Simulation summary

C6H9N3O2 [P21]; r2SCAN+D3(BJ); reciprocal of the direction-averaged inverse hole effective mass 3.073 m₀
hexagonal strontium nickelate [No. 194], +1.5% uniaxial deformation along [1-100]; LDA; computed lowest direct band-gap energy E_dir 1.279 eV
monoclinic Ni3TiSi2 [No. 12], constrained to the ZrNi3Si2 lattice; r2SCAN; computed band gap Eg 0.00 eV
monoclinic Ru2Bi3ScO9 [No. 12]; rMS-RPBEl; density of states N(E) averaged over approximately EF ± 0.4 eV 0.313 states/eV per atom; spin polarisation near the Fermi level -57.18 %; largest local spin magnetic moment μ_spin 0.848 μ_B
La8Pt2Se2TeS3 [C2/m]; r2SCAN+SOC; density of states N(E) averaged over approximately EF ± 0.4 eV 0.661 states/eV per atom
rhombohedral Pb2ZnPtO6 [No. 146], ordering with R3 symmetry, 47% of pairs unlike; PBEsol; E_form -0.96 eV per atom
tetragonal Zr4HfN5 [No. 139], (110) in-plane biaxial strain of +2.25%; PBEsol; density of states N(E) averaged over approximately EF ± 0.2 eV 0.332 states/eV per atom; strain energy per atom 22.03 meV per atom; average in-plane stress (tensile positive) 12.97 GPa
monoclinic Sn3Ca2Sr2GeN4 [No. 6]; PBEsol; E_form -0.59 eV per atom